Q: What does DFT (PBEsol) give for H4MnO2Br2 [C2/m, monoclinic] (+3% axial strain along [010] at fixed cross-section) (remark: not the ground state; doubtful)?
A: The hole effective mass (harmonic mean over directions) is 1.819 m0.

Task: estimate the r2SCAN meta-GGA result for silica [P6222, hexagonal] (biaxially strained by -1.2% in the (10-10) plane) (remark: doubtful).
Answer: hole effective mass (harmonic mean over directions) 2.451 m0

Task: estimate the RPBE result for silicon diselenide [I-42d, tetragonal] (in the GeSe2 lattice).
Answer: hole effective mass (harmonic mean over directions) 1.283 m0

Task: estimate the DFT (PBEsol) result for Rb5AgTe3 [P-62m] (remark: doubtful).
Answer: hole effective mass (harmonic mean over directions) 2.578 m0